ordered W₀.₅Mo₀.₅ in Cmmm, No. 65
functional: LDA
lowest zone-centre optic mode frequency (negative when imaginary): 144.5 cm⁻¹

CdPbSeTe in R3m, No. 160, at 6 GPa
functional: PBE
lowest zone-centre optic mode frequency (negative when imaginary): 73.20 cm⁻¹

hcp Ru in P63/mmc, +1% biaxial strain in the (0001) plane
functional: optB88-vdW
lowest zone-centre optic mode frequency (negative when imaginary): 185.3 cm⁻¹

3C-CSi in F-43m, No. 216, -1% uniaxial strain along [001]
functional: PBE
lowest zone-centre optic mode frequency (negative when imaginary): 777.9 cm⁻¹

CuAg2TeS3I in Cm
functional: SevenNet-0+D3(BJ) (machine-learned potential)
lowest zone-centre optic mode frequency (negative when imaginary): 25.14 cm⁻¹

BN₂Sc in P-3m1, No. 164
functional: rVV10
lowest zone-centre optic mode frequency (negative when imaginary): -88.32 cm⁻¹

Si3C in R3m, -3% uniaxial strain along [0001], other dimensions held
functional: GFN1-xTB (tight binding)
remark: doubtful: it relaxed to a cell whose proportions differ from the given one's by over 8%
lowest zone-centre optic mode frequency (negative when imaginary): 118.9 cm⁻¹

ordered Cd₀.₅Hg₀.₅S in P3m1, No. 156
functional: PBEsol
lowest zone-centre optic mode frequency (negative when imaginary): 32.60 cm⁻¹

Ge₈SSe₃Te₄ in C2/m, No. 12
functional: PET-MAD-S 1.6 (machine-learned potential)
lowest zone-centre optic mode frequency (negative when imaginary): -126.8 cm⁻¹

Al₄IrPt₃ in R3, No. 146
functional: PET-OMat-S (machine-learned potential)
lowest zone-centre optic mode frequency (negative when imaginary): 87.09 cm⁻¹

TiSiN2O in Cc, +1.2% biaxial strain in the (001) plane
functional: MACE-MPA-0+D3(BJ) (machine-learned potential)
remark: doubtful: it relaxed to a cell whose proportions differ from the given one's by over 8%
lowest zone-centre optic mode frequency (negative when imaginary): 122.1 cm⁻¹

ScTe₂Tl in P4/mmm, No. 123
functional: PBE
lowest zone-centre optic mode frequency (negative when imaginary): -132.9 cm⁻¹

Bi3Sb in Pm
functional: PBEsol
lowest zone-centre optic mode frequency (negative when imaginary): 23.60 cm⁻¹

wurtzite InAs in P63mc
functional: PET-MAD-S 1.6 (machine-learned potential)
lowest zone-centre optic mode frequency (negative when imaginary): 48.78 cm⁻¹

CGe₂Si in Pmm2, No. 25
functional: WC
lowest zone-centre optic mode frequency (negative when imaginary): 129.0 cm⁻¹

ZnCu2 in I4/mmm
functional: PET-MAD-S 1.6 (machine-learned potential)
lowest zone-centre optic mode frequency (negative when imaginary): 192.6 cm⁻¹